{"formula": "amorphous InGaZnO4 cooled from the melt at 3 K/ps", "case": "O atom (neighbours Ga at 1.91 Å (which has 5 O), In at 2.07 Å (5 O), In at 2.12 Å (5 O); 2.42 Å from the defect) at an O vacancy (charge +2; the missing O was bonded to 3 In and 1 Zn; nearest metals In at 2.2 Å, In at 2.3 Å, In at 2.6 Å, Zn at 2.7 Å and Ga at 3.1 Å), 1 eV broadening, energy scale calibrated to ZnO's measured peak", "xc": "LAK with a full core hole on r²SCAN geometries", "remark": "such values missed their lab check; a learned potential made the glass", "onset of the O K-edge absorption (where the cross-section reaches 0.25 Mb) [eV]": 531.47, "centroid of the O K-edge absorption (over 528 to 548 eV) [eV]": 538.38, "peak energy of the O K-edge absorption (1st of 5 peaks) [eV]": 532.6, "peak energy of the O K-edge absorption (2nd of 5 peaks) [eV]": 534.4, "peak energy of the O K-edge absorption (3rd of 5 peaks) [eV]": 536.7, "peak energy of the O K-edge absorption (4th of 5 peaks) [eV]": 538.2}